intermetallic NbRu2 (space group Immm); r²SCAN; K0: 255 GPa
S2SeTeTi2 (space group P3m1); BEEF-vdW (remark: without LO-TO splitting); highest-frequency Γ mode without LO–TO splitting: 349 1/cm